First-principles data

Na₂SiN₂ (C2/m) (on the lattice of Na2CN2) was studied in sX-LDA, where its theoretical minimum vertical band gap equals 2.370 eV. HfZr₂S₂Se₄ (P3m1) (-0.75% biaxial strain in the (0001) plane) was studied in DFT-HSE06, where its theoretical minimum vertical band gap equals 1.689 eV and its median optical transition energy E_med equals 4.326 eV. ZnBe₃S₃Te (Pm) was studied in DFT-HSE06, where its theoretical minimum vertical band gap equals 2.539 eV and its median optical transition energy E_med equals 7.459 eV. When unstrained SiC (cubic, F-43m) is measured, the smallest direct gap is 6.0 eV (300 K). SiC (P3m1) (-2% uniaxial strain along [1-100]) was studied in DFT-HSE06, where its theoretical minimum vertical band gap equals 3.844 eV, its median optical transition energy E_med equals 8.967 eV, its E_strained − E_unstrained equals 6.575 meV atom⁻¹ and its uniaxial stress σ (positive in tension) equals -10.20 GPa. Within evGW0@r2SCAN, MoAg₂Te₄ (I4̄2m) is found to have a theoretical minimum vertical band gap of 1.098 eV. Sb₂S₇ (P1̄) was studied in TASK, where its theoretical minimum vertical band gap equals 1.677 eV. AlLa₃O₆ (R3̄) (at 9 GPa) was studied in B3LYP, where its theoretical minimum vertical band gap equals 5.965 eV. SnPbSe₂ (Amm2) was studied in DFT-HSE06, where its theoretical minimum vertical band gap equals 0.957 eV and its harmonic mean of the directional hole effective masses equals 0.159 m_e. Within HISS+SOC, In2Si2O7 (C2/m) is found to have a theoretical minimum vertical band gap of 5.923 eV. A sheet of ScCl3 was studied in HSEsol, where its theoretical minimum vertical band gap equals 5.419 eV. Within DFT-HSE06, orthorhombic AgCNS (-2% uniaxial strain along [001]) is found to have a theoretical minimum vertical band gap of 3.582 eV. ordered PbS₀.₂Te₀.₈ (Imm2) was studied in B3LYP, where its theoretical minimum vertical band gap equals 1.553 eV. Within r2SCAN50, Ba₂KO₆I (R3̄) is found to have a theoretical minimum vertical band gap of 8.690 eV and a median optical transition energy E_med of 15.69 eV. Cd5MgSe4Te2 (P3m1) (+1.6% uniaxial strain along [11-20]) was studied in DFT-HSE06, where its theoretical minimum vertical band gap equals 1.026 eV, its E_strained − E_unstrained equals 0.967 meV atom⁻¹ and its uniaxial stress σ (positive in tension) equals 0.685 GPa. Within DFT-HSE06, RuAg2O2F4 (C2/m) is found to have a theoretical minimum vertical band gap of 2.090 eV. Within DFT (LDA), PbBa₄O₅ (I4) (on the lattice of Sr4PbO5) is found to have a theoretical minimum vertical band gap of 2.038 eV.